Q: What does rSCAN give for In2Al4PAs5 in No. 156 ([1-100]–[11-20] shear strain: +3.6%)?
A: The mean density of states in a window of roughly ±0.4 eV centred on E_F is 0.254 states/eV per atom.

Q: What does PET-OMat-S (machine-learned potential) give for LiSrP in P-62m?
A: The formation enthalpy is -0.97 eV/atom.

Task: estimate the PET-OMat-S (machine-learned potential) result for ZnGeN2 in No. 160.
Answer: C44 69.34 GPa

Task: estimate the r²SCAN result for KLaTi2Se6 in P4/mmm.
Answer: formation enthalpy -1.43 eV/atom

Q: What does PBE give for TaSb2PO10 in No. 38 (remark: doubtful: it includes the strain energy of another functional's geometry)?
A: The formation enthalpy is -1.48 eV/atom.

Task: estimate the PBEsol result for In5PAs2Sb2 in No. 8 ((010) in-plane biaxial strain of -3.6%).
Answer: lattice parameter a 14.06 angstrom, lattice constant b 4.532 angstrom, lattice parameter c 10.37 angstrom, density 5.769 g/cm³, average nearest-neighbor distance 2.599 angstrom and shortest As–neighbor distance in the first coordination shell 2.584 angstrom

Task: estimate the PBE result for TaNb5P6 in No. 44.
Answer: distance from tantalum to the furthest atom in its first coordination sphere 2.549 angstrom

Task: estimate the LDA result for InF in No. 225.
Answer: atomic volume 18.9 Å³ per atom